First-principles data

When CoMnWO6 (P-31c) (at 600 K) is calculated with r2SCAN+U, the a-axis lattice thermal conductivity of a single 100 nm grain is 3.0 W/mK, the grain-interior phonon thermal conductivity parallel to b at 100 nm grain size is 3.0 W/mK and the c-axis lattice thermal conductivity of a single 100 nm grain is 2.0 W/mK.
We ran r2SCAN on aluminum monoxycarbide (Al<sub>2</sub>CO) (No. 122) (at a temperature of 300 K) and found that its a-axis lattice thermal conductivity of a single 100 nm grain is 26 W/mK, its grain-interior phonon thermal conductivity parallel to b at 100 nm grain size is 26 W/mK and its c-axis lattice thermal conductivity of a single 100 nm grain is 28 W/mK.
We ran r2SCAN on IrRhMg<sub>2</sub>O<sub>8</sub> (No. 65) (at a temperature of 600 K) and found that its a-axis lattice thermal conductivity of a single 100 nm grain is 5.4 W/mK, its grain-interior phonon thermal conductivity parallel to b at 100 nm grain size is 3.7 W/mK and its c-axis lattice thermal conductivity of a single 100 nm grain is 14 W/mK.
We ran r2SCAN on Ca2RhNbO6 (P21/c) (at 300 K) and found that its a-axis lattice thermal conductivity of a single 100 nm grain is 5.3 W/mK, its grain-interior phonon thermal conductivity parallel to b at 100 nm grain size is 4.9 W/mK and its c-axis lattice thermal conductivity of a single 100 nm grain is 5.0 W/mK.
When BiBa<sub>3</sub>NaO<sub>6</sub> (No. 167) (at a temperature of 300 K) is calculated with r2SCAN, the a-axis lattice thermal conductivity of a single 100 nm grain is 2.2 W/mK, the grain-interior phonon thermal conductivity parallel to b at 100 nm grain size is 2.2 W/mK and the c-axis lattice thermal conductivity of a single 100 nm grain is 2.4 W/mK.
We ran r2SCAN+rVV10 on Rb2TeSe4 (C2/m) (at 300 K) and found that its a-axis lattice thermal conductivity of a single 100 nm grain is 0.88 W/mK, its grain-interior phonon thermal conductivity parallel to b at 100 nm grain size is 0.72 W/mK and its c-axis lattice thermal conductivity of a single 100 nm grain is 1.2 W/mK.
We ran r2SCAN+rVV10 on MgK<sub>4</sub>Br<sub>6</sub> (No. 167) (at a temperature of 300 K) and found that its a-axis lattice thermal conductivity of a single 100 nm grain is 0.41 W/mK, its grain-interior phonon thermal conductivity parallel to b at 100 nm grain size is 0.41 W/mK and its c-axis lattice thermal conductivity of a single 100 nm grain is 0.56 W/mK.
When magnesium thioaluminate (MgAl<sub>2</sub>S<sub>4</sub>) (No. 166) (at a temperature of 600 K) is calculated with r2SCAN+rVV10, the a-axis lattice thermal conductivity of a single 100 nm grain is 8.4 W/mK, the grain-interior phonon thermal conductivity parallel to b at 100 nm grain size is 8.4 W/mK and the c-axis lattice thermal conductivity of a single 100 nm grain is 0.86 W/mK.
When zinc silicate-V (No. 74) (at a temperature of 300 K) is calculated with r2SCAN, the a-axis lattice thermal conductivity of a single 100 nm grain is 4.2 W/mK, the grain-interior phonon thermal conductivity parallel to b at 100 nm grain size is 3.5 W/mK and the c-axis lattice thermal conductivity of a single 100 nm grain is 2.6 W/mK.
We ran r2SCAN+U on V<sub>2</sub>NbO<sub>6</sub> (No. 1) (at a temperature of 600 K) and found that its a-axis lattice thermal conductivity of a single 100 nm grain is 4.0 W/mK, its grain-interior phonon thermal conductivity parallel to b at 100 nm grain size is 3.2 W/mK and its c-axis lattice thermal conductivity of a single 100 nm grain is 3.7 W/mK.
We ran r2SCAN on ZnSeO3 (Pnma) (at 300 K) and found that its a-axis lattice thermal conductivity of a single 100 nm grain is 1.8 W/mK, its grain-interior phonon thermal conductivity parallel to b at 100 nm grain size is 2.0 W/mK and its c-axis lattice thermal conductivity of a single 100 nm grain is 1.7 W/mK.
We ran r2SCAN+U on NiMgO<sub>3</sub> (No. 148) (at a temperature of 600 K) and found that its a-axis lattice thermal conductivity of a single 100 nm grain is 8.9 W/mK, its grain-interior phonon thermal conductivity parallel to b at 100 nm grain size is 8.9 W/mK and its c-axis lattice thermal conductivity of a single 100 nm grain is 6.0 W/mK.
We ran r2SCAN+U on inverse trirutile MoCr<sub>2</sub>O<sub>6</sub> (at a temperature of 600 K) and found that its a-axis lattice thermal conductivity of a single 100 nm grain is 7.2 W/mK, its grain-interior phonon thermal conductivity parallel to b at 100 nm grain size is 7.2 W/mK and its c-axis lattice thermal conductivity of a single 100 nm grain is 7.4 W/mK.
We ran r2SCAN+rVV10 on InYS<sub>3</sub> (No. 11) (at a temperature of 300 K) and found that its a-axis lattice thermal conductivity of a single 100 nm grain is 0.77 W/mK, its grain-interior phonon thermal conductivity parallel to b at 100 nm grain size is 1.6 W/mK and its c-axis lattice thermal conductivity of a single 100 nm grain is 0.93 W/mK.
We ran r2SCAN on Al<sub>3</sub>AcSrO<sub>7</sub> (No. 35) (at a temperature of 300 K) and found that its a-axis lattice thermal conductivity of a single 100 nm grain is 2.6 W/mK, its grain-interior phonon thermal conductivity parallel to b at 100 nm grain size is 3.0 W/mK and its c-axis lattice thermal conductivity of a single 100 nm grain is 2.0 W/mK.
When WDyB<sub>4</sub> (No. 55) (at a temperature of 600 K) is calculated with r2SCAN, the a-axis lattice thermal conductivity of a single 100 nm grain is 8.8 W/mK, the grain-interior phonon thermal conductivity parallel to b at 100 nm grain size is 7.2 W/mK and the c-axis lattice thermal conductivity of a single 100 nm grain is 8.1 W/mK.
We ran r2SCAN on CaGeSeO6 (P312) (at 600 K) and found that its a-axis lattice thermal conductivity of a single 100 nm grain is 6.3 W/mK, its grain-interior phonon thermal conductivity parallel to b at 100 nm grain size is 6.3 W/mK and its c-axis lattice thermal conductivity of a single 100 nm grain is 2.6 W/mK.
When Bi<sub>2</sub>YbO<sub>4</sub>Cl (No. 123) (at a temperature of 300 K) is calculated with r2SCAN, the a-axis lattice thermal conductivity of a single 100 nm grain is 7.6 W/mK, the grain-interior phonon thermal conductivity parallel to b at 100 nm grain size is 7.6 W/mK and the c-axis lattice thermal conductivity of a single 100 nm grain is 0.88 W/mK.
When Sr3LaMnCrO8 (Amm2) (at 300 K) is calculated with r2SCAN+U, the a-axis lattice thermal conductivity of a single 100 nm grain is 4.2 W/mK, the grain-interior phonon thermal conductivity parallel to b at 100 nm grain size is 4.2 W/mK and the c-axis lattice thermal conductivity of a single 100 nm grain is 3.2 W/mK.
We ran r2SCAN+rVV10 on Mg<sub>2</sub>SrSb<sub>2</sub> (No. 164) (at a temperature of 600 K) and found that its a-axis lattice thermal conductivity of a single 100 nm grain is 2.9 W/mK, its grain-interior phonon thermal conductivity parallel to b at 100 nm grain size is 2.9 W/mK and its c-axis lattice thermal conductivity of a single 100 nm grain is 2.7 W/mK.
When K2PdH4 (I4/mmm) (at 300 K) is calculated with r2SCAN, the a-axis lattice thermal conductivity of a single 100 nm grain is 2.5 W/mK, the grain-interior phonon thermal conductivity parallel to b at 100 nm grain size is 2.5 W/mK and the c-axis lattice thermal conductivity of a single 100 nm grain is 2.2 W/mK.
When TaLaCa<sub>2</sub>N<sub>4</sub> (No. 31) (at a temperature of 600 K) is calculated with r2SCAN, the a-axis lattice thermal conductivity of a single 100 nm grain is 3.5 W/mK, the grain-interior phonon thermal conductivity parallel to b at 100 nm grain size is 2.1 W/mK and the c-axis lattice thermal conductivity of a single 100 nm grain is 4.0 W/mK.
We ran r2SCAN on MoDyO<sub>4</sub>Cl (No. 12) (at a temperature of 300 K) and found that its a-axis lattice thermal conductivity of a single 100 nm grain is 1.6 W/mK, its grain-interior phonon thermal conductivity parallel to b at 100 nm grain size is 1.5 W/mK and its c-axis lattice thermal conductivity of a single 100 nm grain is 1.9 W/mK.
We ran r2SCAN on Ca<sub>3</sub>Li<sub>4</sub>Si<sub>2</sub>N<sub>6</sub> (No. 12) (at a temperature of 300 K) and found that its a-axis lattice thermal conductivity of a single 100 nm grain is 3.8 W/mK, its grain-interior phonon thermal conductivity parallel to b at 100 nm grain size is 3.0 W/mK and its c-axis lattice thermal conductivity of a single 100 nm grain is 3.6 W/mK.